Computed values

According to DFT-PBEsol, MgCdPd3Si [R3m, No. 160] (remark: doubtful: the cell and its end members may not have kept one structure) has an alloy formation enthalpy from the R-3m parent compounds Mg2Pd3Si and Cd2Pd3Si of -13.10 meV per atom.
At the DFT-PBEsol level, ordered Mg0.5Cd1.5Pd3Si [R3m, No. 160] (remark: doubtful: the cell and its end members may not have kept one structure) shows an alloy formation enthalpy from the R-3m parent compounds Mg2Pd3Si and Cd2Pd3Si of -6.295 meV per atom.